formula & symmetry & case & theory & remark & result & experiment \\
\hline
Ir8Li3CuGe4 & I4/mmm & - & mBEEF & - & theoretical band gap 0.00 eV & - \\
CrFeAl & I4mm & - & r2SCAN-L & - & density of states within about 0.2 eV of the Fermi level 0.826 states/eV per atom; mean Fermi velocity 2.222 10⁵ m/s & - \\
Cu1 Te2 Tl1 & P-4m2 & - & WC & - & shear modulus (Hill average) 15.24 GPa; Young's modulus (Hill average) 40.98 GPa; elastic constant C11 66.43 GPa; elastic constant C12 27.27 GPa; elastic constant C13 38.05 GPa; elastic constant C33 55.68 GPa & - \\
C10H6Ga2F4N4 & C2/m & - & rVV10 & - & volume 11.8 Å³ per atom & - \\
Cd1 Hg4 Mg1 S6 & Cm & - & r2SCAN & - & mean electron effective mass 0.10 electron masses & - \\
Pt10 S7 Se1 & P1 & - & SevenNet-0 (machine-learned potential) & - & formation energy -0.31 eV per atom & - \\
Ba1 F6 Os1 & R-3m & pressure: 5 GPa & PBEsol & - & net magnetic moment 0.25 μB per atom & - \\
Ba1 Hf1 Se3 & P63/mmc & - & PET-OMat-S (machine-learned potential) & without LO-TO splitting & highest zone-center phonon frequency 225 cm⁻¹ & - \\
Mg3 S6 Te2 Zn5 & P3m1 & - & HISS+SOC & - & mean electron effective mass 0.25 electron masses & - \\
Co1 Hf2 Zr1 & Cmc21 & under uniaxial strain of -1.6% in the [100] direction & r2SCAN & - & density of states within about 0.2 eV of the Fermi level 1.137 states/eV per atom; energy relative to the unstrained cell 1.432 meV/atom; uniaxial stress, positive in tension -1.801 GPa & - \\
tin disulfide (SnS2) & - & two-dimensional crystal, both in-plane lattice constants changed by +2% & PET-OMat-S (machine-learned potential) & - & energy relative to the unstrained cell 7.973 meV/atom; mean in-plane stress, positive in tension 1.535 N/m & - \\
germanium tetrafluoride (GeF4) & C2/c & - & r2SCAN+D3(BJ) & - & lattice constant a 8.939 Å; lattice constant b 4.270 Å; lattice constant c 8.193 Å; density 3.542 g/cm³; mean distance to the nearest neighbour 1.691 Å; β of the conventional cell 117.0 ° & GeF4 (phase not stated): density = 3.148 g/cm³ (78 K) \\